Simulation summary

compound; symmetry; case; functional; remark; result
alpha-copper(II) orthovanadate; No. 2; -; PBEsol+DMFT; -; "maximum long-time d-shell magnetic moment in the paramagnetic phase 0.839 μ_B; largest instantaneous d-shell moment m_inst 0.943 μ_B"
calcium gold zinc silicide (Ca₂AuZn₄Si₃); No. 115; -; r²SCAN+SOC; -; electronic DOS in a window of about ±0.4 eV centered on the Fermi energy 0.238 states/eV per atom
Sr-Y-Zn-Ga compound SrYZn₂Ga₂; No. 164; (112̄0) surface, 4.4 Å film; PBEsol; -; surface energy γ 1.18 J m-2
iridium platinum germanide (IrPtGe₂); No. 11; (010) surface, 7.4 Å film; PBEsol; -; surface energy γ 1.73 J m-2
ilmenite-type LN; No. 148; Ta(Li) defect, 1 in 8; LDA; doubtful: it includes the strain energy of another functional's geometry; energy of substitution 1.78 eV
FePtNi5; R3m; Co substituting for Ni (site 3 of 5), 20% Co; PBEsol; -; "length of lattice vector a 2.551 angstrom; c-axis lattice parameter 42.65 angstrom; avg. dopant–NN distance (12 neighbors) 2.540 angstrom; volume change per atom 0.078 %"
copper germanide (Cu₄Ge); No. 87; -; PET-OMAD-S (machine-learned potential); -; "Voigt–Reuss–Hill shear modulus 37.29 GPa; modulus of elasticity (Hill average) 102.2 GPa; elastic constant C11 173.2 GPa; elastic constant C12 105.4 GPa; elastic constant C13 116.1 GPa; elastic constant C33 155.8 GPa"
VWTaC3; P3m1; (11-20) surface, 7.6 Å film; HISS+SOC; -; calculated band gap Eg 0.00 eV
rubidium lithium selenide (RbLiSe); No. 129; (100) surface, 11.4 Å film; PBEsol; -; valence band maximum below the vacuum level 4.00 eV
Mg-Ta-Pd compound Mg₂TaPd₉; No. 123; neutral Nᵢ defect, 24-atom cell; optB88-vdW; -; electronic DOS in a window of about ±0.4 eV centered on the Fermi energy 0.558 states/eV per atom
calcium gold germanide (Ca₂AuGe₂); No. 12; Ta(Ca) defect (11-fold site), 1 in 12; WC; -; electronic DOS in a window of about ±0.4 eV centered on the Fermi energy 0.308 states/eV per atom
silver(II) triflate (AgC₂S₂O₆F₆); No. 2; 2D form, 1 layer; r²SCAN+rVV10; -; E_form -1.39 eV/atom